DFT results

Crystal; Symmetry; Theory; Result
YMnRhSi2; I-4m2; r2SCAN meta-GGA; "elastic modulus c11 229 GPa; elastic modulus c12 89.3 GPa; elastic modulus c13 86.5 GPa; elastic modulus c33 234 GPa; elastic modulus c44 93.2 GPa; elastic modulus c66 90.8 GPa"
KMnPO4; P-1; r2SCAN+U; "elastic modulus c44 15.2 GPa; elastic modulus c55 21.1 GPa; elastic modulus c66 18.6 GPa; elastic modulus c14 3.9 GPa; elastic modulus c15 2.2 GPa; elastic modulus c16 -4.8 GPa"
Sr3Pd4Al2; C2/m; r2SCAN meta-GGA; "elastic modulus c11 81.0 GPa; elastic modulus c12 41.5 GPa; elastic modulus c13 40.2 GPa; elastic modulus c22 114 GPa; elastic modulus c23 47.5 GPa; elastic modulus c33 91.9 GPa"
ZnMoF5; P2_1/c; r2SCAN+U; elastic modulus c46 -1.8 GPa
Ba2SrY2Cu2PtO10; C2/m; r2SCAN meta-GGA; elastic modulus c46 3.7 GPa
Ba3Sc4O9; R-3m; r2SCAN meta-GGA; "elastic modulus c11 249 GPa; elastic modulus c12 81.9 GPa; elastic modulus c13 59.1 GPa; elastic modulus c33 282 GPa; elastic modulus c44 44.1 GPa; elastic modulus c14 -8.3 GPa"
SnGe6Se8; R-3; r2SCAN+rVV10; "elastic modulus c11 86.2 GPa; elastic modulus c12 18.3 GPa; elastic modulus c13 11.0 GPa; elastic modulus c33 27.0 GPa; elastic modulus c44 5.8 GPa; elastic modulus c14 -0.7 GPa"
FeC6H2O4N2·2H2O; P-1; r2SCAN+rVV10; "elastic modulus c45 -7.8 GPa; elastic modulus c46 -6.2 GPa; elastic modulus c56 7.5 GPa"
YZr2Cu4Si4; Immm; r2SCAN meta-GGA; "elastic modulus c11 255 GPa; elastic modulus c12 102 GPa; elastic modulus c13 77.3 GPa; elastic modulus c22 228 GPa; elastic modulus c23 69.1 GPa; elastic modulus c33 281 GPa"
CNAS (Ca3Al3NbSi2O14); -; r2SCAN meta-GGA; "elastic modulus c11 163 GPa; elastic modulus c12 73.7 GPa; elastic modulus c13 79.6 GPa; elastic modulus c33 240 GPa; elastic modulus c44 50.2 GPa; elastic modulus c14 -1.7 GPa"
CuRhGeS4; Imma; r2SCAN meta-GGA; "elastic modulus c44 72.0 GPa; elastic modulus c55 70.5 GPa; elastic modulus c66 44.6 GPa"
Ta2Nb5Au; I4/mmm; r2SCAN meta-GGA; "elastic modulus c11 273 GPa; elastic modulus c12 150 GPa; elastic modulus c13 151 GPa; elastic modulus c33 278 GPa; elastic modulus c44 66.0 GPa; elastic modulus c66 65.9 GPa"
Y2Sc2O; P4/mmm; r2SCAN meta-GGA; "elastic modulus c11 99.5 GPa; elastic modulus c12 32.0 GPa; elastic modulus c13 60.2 GPa; elastic modulus c33 155 GPa; elastic modulus c44 62.2 GPa; elastic modulus c66 51.4 GPa"
La2SiO5; C2/c; r2SCAN meta-GGA; "elastic modulus c44 55.1 GPa; elastic modulus c55 30.3 GPa; elastic modulus c66 14.0 GPa; elastic modulus c15 -2.1 GPa; elastic modulus c25 -3.8 GPa; elastic modulus c35 -1.0 GPa"
Sr2ZnIrO6; I4/m; r2SCAN meta-GGA; elastic modulus c16 7.9 GPa
Sc6SiP2Se3; C2/m; r2SCAN meta-GGA; elastic modulus c46 -7.5 GPa
alpha-YbH2; -; r2SCAN meta-GGA; "elastic modulus c44 35.7 GPa; elastic modulus c55 44.6 GPa; elastic modulus c66 41.0 GPa"
Sr6Zn5; Immm; r2SCAN meta-GGA; "elastic modulus c44 12.9 GPa; elastic modulus c55 17.1 GPa; elastic modulus c66 15.2 GPa"
La3SnTe2; C2/c; r2SCAN+rVV10; elastic modulus c46 22.1 GPa
CrRh2Pt8; C2/m; r2SCAN meta-GGA; elastic modulus c46 3.7 GPa
MnPS; Pmn2_1; r2SCAN meta-GGA; "elastic modulus c11 90.2 GPa; elastic modulus c12 28.5 GPa; elastic modulus c13 35.4 GPa; elastic modulus c22 137 GPa; elastic modulus c23 48.4 GPa; elastic modulus c33 114 GPa"
C10H8N2O6V2Zn; P-1; r2SCAN+rVV10; "elastic modulus c11 59.2 GPa; elastic modulus c12 14.4 GPa; elastic modulus c13 18.7 GPa; elastic modulus c22 37.3 GPa; elastic modulus c23 14.6 GPa; elastic modulus c33 35.5 GPa"
Mg13Ir3; R-3c; r2SCAN meta-GGA; "elastic modulus c11 106 GPa; elastic modulus c12 44.1 GPa; elastic modulus c13 47.4 GPa; elastic modulus c33 98.5 GPa; elastic modulus c44 28.0 GPa; elastic modulus c14 1.5 GPa"
MnPtSe4; P2/m; r2SCAN+rVV10; elastic modulus c46 8.7 GPa